Calculated properties

Within r2SCAN, GaSiTi2 (Amm2) is found to have an interband contribution to ε2 at 0.5 eV of 35, an interband contribution to ε2 at 0.75 eV of 35, an interband contribution to ε2 at 1 eV of 28, an interband contribution to ε2 at 1.25 eV of 26, an interband contribution to ε2 at 1.5 eV of 22 and an interband contribution to ε2 at 2 eV of 20.
NbWMo2B4 (Amm2) was studied in r2SCAN, where its interband contribution to ε2 at 0.5 eV equals 89, its interband contribution to ε2 at 0.75 eV equals 55, its interband contribution to ε2 at 1 eV equals 39, its interband contribution to ε2 at 1.25 eV equals 29, its interband contribution to ε2 at 1.5 eV equals 26 and its interband contribution to ε2 at 2 eV equals 17.
Within r2SCAN, CuAuGa2 (Imm2) is found to have an interband contribution to ε2 at 3 eV of 15 and an interband contribution to ε2 at 5 eV of 5.6.
Within r2SCAN+rVV10, La8OP3Te4 (R-3m) is found to have an interband contribution to ε2 at 0.5 eV of 18, an interband contribution to ε2 at 0.75 eV of 19, an interband contribution to ε2 at 1 eV of 13, an interband contribution to ε2 at 1.25 eV of 8.3, an interband contribution to ε2 at 1.5 eV of 4.8 and an interband contribution to ε2 at 2 eV of 2.4.
IrMo2Pt (Pmmm) was studied in r2SCAN, where its interband contribution to ε2 at 3 eV equals 31 and its interband contribution to ε2 at 5 eV equals 12.
Within r2SCAN, TaCo3 (R-3m) is found to have an interband contribution to ε2 at 0.5 eV of 49, an interband contribution to ε2 at 0.75 eV of 32, an interband contribution to ε2 at 1 eV of 25, an interband contribution to ε2 at 1.25 eV of 30, an interband contribution to ε2 at 1.5 eV of 31 and an interband contribution to ε2 at 2 eV of 34.
ordered Hf0.5Ti0.5Al (P4/mmm) was studied in r2SCAN, where its interband contribution to ε2 at 3 eV equals 14 and its interband contribution to ε2 at 5 eV equals 9.8.
Ga2MgPd2Sc (P-3m1) was studied in r2SCAN, where its interband contribution to ε2 at 3 eV equals 9.3 and its interband contribution to ε2 at 5 eV equals 5.6.
Within r2SCAN, Mg2Pt (Pnma) is found to have an interband contribution to ε2 at 0.5 eV of 56, an interband contribution to ε2 at 0.75 eV of 38, an interband contribution to ε2 at 1 eV of 28, an interband contribution to ε2 at 1.25 eV of 29, an interband contribution to ε2 at 1.5 eV of 26 and an interband contribution to ε2 at 2 eV of 14.
Within r2SCAN, YAg4In (F-43m) is found to have an interband contribution to ε2 at 3 eV of 8.7 and an interband contribution to ε2 at 5 eV of 3.6.
Within r2SCAN, B3Mo3Rh (Cmcm) is found to have an interband contribution to ε2 at 3 eV of 18 and an interband contribution to ε2 at 5 eV of 12.
Within r2SCAN, CuGa5Y2 (I4mm) is found to have an interband contribution to ε2 at 0.5 eV of 40, an interband contribution to ε2 at 0.75 eV of 38, an interband contribution to ε2 at 1 eV of 52, an interband contribution to ε2 at 1.25 eV of 42, an interband contribution to ε2 at 1.5 eV of 42 and an interband contribution to ε2 at 2 eV of 34.